First-principles data

Au at an interstitial site (Au_i) in GaN (lowest-energy configuration for each charge state) was studied in DD-r2SCAN (remark: not checked against measurements), where its lowest principal value of the elastic dipole (positive if it expands the crystal) (charge +1, Fermi level at the valence band top) equals 23.9 eV, its middle principal value of the elastic dipole (positive if it expands the crystal) (charge +1, Fermi level at the valence band top) equals 27.6 eV and its highest principal value of the elastic dipole (positive if it expands the crystal) (charge +1, Fermi level at the valence band top) equals 37.5 eV.
Within r²SCAN, Mo incorporated on the Hf sublattice (MoHf) in monoclinic HfO2 (lowest-energy configuration for each charge state) (remark: the supercell may bias an open shell's anisotropy; not checked against measurements) is found to have a lowest principal value of the elastic dipole (positive if it expands the crystal) (charge 0) of -4.9 eV, a middle principal value of the elastic dipole (positive if it expands the crystal) (charge 0) of -3.9 eV and a highest principal value of the elastic dipole (positive if it expands the crystal) (charge 0) of -1.8 eV.
Co at an interstitial site (Co_i) in 4H-SiC (lowest-energy configuration for each charge state) was studied in DD-r2SCAN (remark: not checked against measurements), where its lowest principal value of the elastic dipole (positive if it expands the crystal) (charge -1, Fermi level at the valence band top) equals 9.8 eV, its middle principal value of the elastic dipole (positive if it expands the crystal) (charge -1, Fermi level at the valence band top) equals 9.8 eV and its highest principal value of the elastic dipole (positive if it expands the crystal) (charge -1, Fermi level at the valence band top) equals 14.5 eV.
Within r²SCAN, a substitutional Cd impurity (CdSi) in Si (lowest-energy configuration for each charge state) is found to have a lowest principal value of the elastic dipole (positive if it expands the crystal) (charge -1, Fermi level at the valence band top) of 0.8 eV, a middle principal value of the elastic dipole (positive if it expands the crystal) (charge -1, Fermi level at the valence band top) of 8.3 eV and a highest principal value of the elastic dipole (positive if it expands the crystal) (charge -1, Fermi level at the valence band top) of 8.3 eV.
Within HSE, the vacancy–Sn complex (VAl–SnAl) in AlN (lowest-energy state along the hop path) (remark: a rival form or path lies close; not checked against measurements) is found to have a lowest principal value of the elastic dipole (positive if it expands the crystal) (charge -2, Fermi level at the valence band top) of -0.7 eV, a middle principal value of the elastic dipole (positive if it expands the crystal) (charge -2, Fermi level at the valence band top) of 26.4 eV and a highest principal value of the elastic dipole (positive if it expands the crystal) (charge -2, Fermi level at the valence band top) of 26.4 eV.
Within r²SCAN, the C–B complex (CSi–BSi) in low quartz (SiO2) (lowest-energy configuration for each charge state) (remark: the supercell may bias an open shell's anisotropy; not checked against measurements) is found to have a lowest principal value of the elastic dipole (positive if it expands the crystal) (charge 0) of -7.0 eV, a middle principal value of the elastic dipole (positive if it expands the crystal) (charge 0) of -0.2 eV and a highest principal value of the elastic dipole (positive if it expands the crystal) (charge 0) of 1.5 eV.
Li on Al's site in α-Al2O3 (space group R-3c) (in its lowest form at each charge) was studied in HSEsol (remark: not checked against measurements), where its lowest principal value of the elastic dipole (positive if it expands the crystal) (charge 0) equals -2.9 eV, its middle principal value of the elastic dipole (positive if it expands the crystal) (charge 0) equals 7.3 eV and its highest principal value of the elastic dipole (positive if it expands the crystal) (charge 0) equals 13.3 eV.
Within HSE, Au on In's site in bixbyite In2O3 (space group Ia-3) (in its lowest form at each charge) (remark: not checked against measurements) is found to have a lowest principal value of the elastic dipole (positive if it expands the crystal) (charge 0) of -3.1 eV, a middle principal value of the elastic dipole (positive if it expands the crystal) (charge 0) of 4.1 eV and a highest principal value of the elastic dipole (positive if it expands the crystal) (charge 0) of 7.3 eV.
Within r²SCAN, the vacancy–N complex (VO–NO) in monoclinic Ga2O3 (lowest-energy configuration for each charge state) (remark: not checked against measurements) is found to have a lowest principal value of the elastic dipole (positive if it expands the crystal) (charge -1, Fermi level at the valence band top) of -6.5 eV, a middle principal value of the elastic dipole (positive if it expands the crystal) (charge -1, Fermi level at the valence band top) of 1.8 eV and a highest principal value of the elastic dipole (positive if it expands the crystal) (charge -1, Fermi level at the valence band top) of 5.4 eV.
Interstitial Cu in HfZrO4 (space group Pc) (an ordered alloy, in the lowest form on its migration path) was studied in r²SCAN (remark: a rival form or path lies close; not checked against measurements), where its lowest principal value of the elastic dipole (positive if it expands the crystal) (charge +1, Fermi level at the valence band top) equals 9.5 eV, its middle principal value of the elastic dipole (positive if it expands the crystal) (charge +1, Fermi level at the valence band top) equals 10.4 eV and its highest principal value of the elastic dipole (positive if it expands the crystal) (charge +1, Fermi level at the valence band top) equals 15.5 eV.
Within DD-r2SCAN, a substitutional Na impurity (NaC) in cubic diamond (C) (lowest-energy configuration for each charge state) (remark: the spin is unsure) is found to have a lowest principal value of the elastic dipole (positive if it expands the crystal) (charge -1, Fermi level at the valence band top) of 28.2 eV, a middle principal value of the elastic dipole (positive if it expands the crystal) (charge -1, Fermi level at the valence band top) of 31.2 eV and a highest principal value of the elastic dipole (positive if it expands the crystal) (charge -1, Fermi level at the valence band top) of 33.4 eV.
Within GGA-PBEsol, interstitial F in hcp Ru (space group P63/mmc) (in the lowest form on its migration path) (remark: this method missed its lab check) is found to have a lowest principal value of the elastic dipole (positive if it expands the crystal) of 24.0 eV, a middle principal value of the elastic dipole (positive if it expands the crystal) of 24.0 eV and a highest principal value of the elastic dipole (positive if it expands the crystal) of 37.8 eV.